Compound; Symmetry; Theory; Result
V₈C₇; P4₃32, no. 212; DFT (r2SCAN); "average vibrational frequency of the vanadium atoms 294 1/cm; average vibrational frequency of the carbon atoms 632 1/cm"
NaSn₂Cl₅; Pnnm, no. 58; r2SCAN+rVV10; "average vibrational frequency of the sodium atoms 147 1/cm; average vibrational frequency of the tin atoms 88 1/cm; average vibrational frequency of the chlorine atoms 144 1/cm"
NaSr4B3N6; Im-3m; DFT (r2SCAN); "average vibrational frequency of the sodium atoms 240 1/cm; average vibrational frequency of the strontium atoms 125 1/cm; average vibrational frequency of the boron atoms 770 1/cm; average vibrational frequency of the nitrogen atoms 485 1/cm"
Ba3CaMo2O9; C2; r2SCAN+U; "average vibrational frequency of the barium atoms 94 1/cm; average vibrational frequency of the calcium atoms 274 1/cm; average vibrational frequency of the molybdenum atoms 256 1/cm; average vibrational frequency of the oxygen atoms 375 1/cm"
norbergite-type Fe₃BO₆; -; r2SCAN+U; "average vibrational frequency of the iron atoms 252 1/cm; average vibrational frequency of the boron atoms 790 1/cm; average vibrational frequency of the oxygen atoms 488 1/cm"
Na₂MoO₄ (sodium molybdate); Fd3̄m, no. 227; DFT (r2SCAN); "average vibrational frequency of the sodium atoms 200 1/cm; average vibrational frequency of the molybdenum atoms 290 1/cm; average vibrational frequency of the oxygen atoms 436 1/cm"
NaBrO₂·3H₂O; P1̄, no. 2; r2SCAN+rVV10; "average vibrational frequency of the sodium atoms 200 1/cm; average vibrational frequency of the hydrogen atoms 1697 1/cm; average vibrational frequency of the bromine atoms 147 1/cm; average vibrational frequency of the oxygen atoms 363 1/cm"
AgRu(PO₄)₂; C2/m, no. 12; DFT (r2SCAN); "average vibrational frequency of the silver atoms 100 1/cm; average vibrational frequency of the ruthenium atoms 270 1/cm; average vibrational frequency of the phosphorus atoms 600 1/cm; average vibrational frequency of the oxygen atoms 500 1/cm"
Sr₅V₃O₁₃; P6₃/m, no. 176; DFT (r2SCAN); "average vibrational frequency of the strontium atoms 131 1/cm; average vibrational frequency of the vanadium atoms 427 1/cm; average vibrational frequency of the oxygen atoms 401 1/cm"
AgB4O6F; C2; r2SCAN+rVV10; "average vibrational frequency of the silver atoms 78 1/cm; average vibrational frequency of the boron atoms 909 1/cm; average vibrational frequency of the oxygen atoms 581 1/cm; average vibrational frequency of the fluorine atoms 331 1/cm"
BaSr₂Te₃; P3̄m1, no. 164; r2SCAN+rVV10; "average vibrational frequency of the barium atoms 85 1/cm; average vibrational frequency of the strontium atoms 104 1/cm; average vibrational frequency of the tellurium atoms 87 1/cm"
NaZnSiO₃(OH); P2₁2₁2₁, no. 19; DFT (r2SCAN); "average vibrational frequency of the sodium atoms 160 1/cm; average vibrational frequency of the zinc atoms 192 1/cm; average vibrational frequency of the hydrogen atoms 1626 1/cm; average vibrational frequency of the silicon atoms 583 1/cm; average vibrational frequency of the oxygen atoms 481 1/cm"